Calculations on W2VSnS8 (space group No. 44) with BEEF-vdW yield a mean density of states in a window of roughly ±0.4 eV centred on E_F of 0.244 states/eV per atom, a DOS spin polarization near E_F of 32.10 % and a largest atomic spin magnetic moment of 1.131 μ_B.